Calculated properties

Crystal; Space group; Case; Method; Result
CmPt2 (311); Fd-3m; outermost layer half a layer of Pt, subsurface Cm; DFT-r2SCAN; shift of the outer Pt atoms toward the vacuum, relative to the slab midplane -0.42 Å
CdSb2 (110); Pna21; outermost layer Cd, subsurface CdSb2; r2SCAN+rVV10; shift of the outer Cd atoms toward the vacuum, relative to the slab midplane -1.15 Å
wurtzite CuI (11-20); P63mc; outermost layer CuI, subsurface CuI; r2SCAN+rVV10; "shift of the outer Cu atoms toward the vacuum, relative to the slab midplane -0.77 Å; shift of the outer I atoms toward the vacuum, relative to the slab midplane 0.14 Å"
Sc2ZrO (10-11); P63/mmc; outermost layer half a layer of O, subsurface Zr; DFT-r2SCAN; shift of the outer O atoms toward the vacuum, relative to the slab midplane -0.35 Å
Sc6Al2O (111); Fm-3m; outermost layer half a layer of O, subsurface Sc3Al; DFT-r2SCAN; shift of the outer O atoms toward the vacuum, relative to the slab midplane -0.37 Å
Ag2RuO2F4; C2/m; (20-1) surface, ending in 2 F over Ag; r2SCAN+rVV10; shift of the outer F atoms toward the vacuum, relative to the slab midplane 0.01 Å
BaAuSeF (110); Cmme; outermost layer half a layer of Au, subsurface BaSeF; DFT-r2SCAN; shift of the outer Au atoms toward the vacuum, relative to the slab midplane -0.63 Å
SiP; R-3m; (0001) surface, ending in P over Si; r2SCAN+rVV10; shift of the outer P atoms toward the vacuum, relative to the slab midplane 0.00 Å
La6Ir2Te3Se (001); C2/m; outermost layer half a layer of Se, subsurface La; r2SCAN+rVV10; shift of the outer Se atoms toward the vacuum, relative to the slab midplane -0.15 Å
HgBeSe2 (101); I-42d; outermost layer half a layer of Se, subsurface Hg; DFT-r2SCAN; shift of the outer Se atoms toward the vacuum, relative to the slab midplane 0.06 Å
Cs2KRh(CN)6 (001); P21/c; outermost layer N, subsurface half a layer of Cs and C; DFT-r2SCAN; shift of the outer N atoms toward the vacuum, relative to the slab midplane 0.02 Å
InO (100); I4/mmm; outermost layer InO, subsurface InO; DFT-r2SCAN; "shift of the outer In atoms toward the vacuum, relative to the slab midplane -0.10 Å; shift of the outer O atoms toward the vacuum, relative to the slab midplane 0.00 Å"